Calculated properties

compound & space group & system & theory & remark & result \\
\hline
TaCr$_{2}$CN$_{2}$ & No. 156 & - & DFT-PBEsol & - & mean atomic volume 9 Å3/atom \\
Rh$_{2}$Co intermetallic & No. 12 & +0.75% uniaxial strain along [010] & DFT-PBEsol & - & mean atomic volume 13 Å3/atom \\
yttrium gallium aluminum nitride (YGa$_{3}$Al$_{2}$N$_{6}$) & No. 21 & - & DFT-PBEsol & - & compression modulus 173 GPa \\
BaZn$_{2}$Si$_{2}$O$_{7}$ & No. 63 & +1.5% shear strain between [100] and [001] & DFT-HSE06 & - & E$_{onset}$ (α = 10 μm⁻¹) 6.867 eV; spectral reflectance at 589 nm 6.020 %; index of refraction at 589 nm 1.650; extinction coefficient k at 589 nm 0.000; index of refraction at 193 nm 1.896; extinction coefficient k at 193 nm 0.103 \\
ZrTeSe4 & C2/m & - & PET-MAD-S 1.6+D3(BJ) (machine-learned potential) & - & mean atomic volume 27 Å3/atom \\
AgAl2S4 & P-42m & +1.5% biaxial strain in the (001) plane, other dimensions held & DFT-r2SCAN & - & average distance from each atom to its closest neighbor 2.310 Å; shortest Ag–neighbor distance in the first coordination shell 2.525 Å; maximum first-shell bond length around silver 2.525 Å \\
Zr$_{3}$Ru intermetallic & No. 223 & - & DFT (LDA) & - & mean atomic volume 19 Å3/atom \\
SnPtS$_{2}$Te$_{2}$ & No. 44 & -1% uniaxial strain along [010] & DFT-HSE06 & doubtful & calculated band gap 0.3 eV \\